When an O atom (bonded to 1 In, 1 Ga and 1 Zn; to 2 In, 1 Ga and 1 Zn without the defect; 1.85 Å from the defect) at interstitial H (charge -1; as a hydroxyl; nearest metals Zn at 2.3 Å, In at 2.5 Å, In at 2.6 Å, In at 2.7 Å and In at 2.9 Å) in amorphous InGaZnO4 generated with a cooling rate of 270 K/ps is calculated with DFT-r2SCAN (remark: not checked against measurements; a learned potential made the glass; metals trap two of the electrons, and in HSE06 such forms are almost never as stable as charge +1; without the cell's charged background, about 0.2 eV higher per unit of positive charge; with the core hole its sign may differ), the ΔEB(O 1s, initial state) with respect to the pristine-film O average is -0.14 eV and the initial-state contribution to the O 1s binding energy shift, referenced to the same atom with no defect present is -1.06 eV.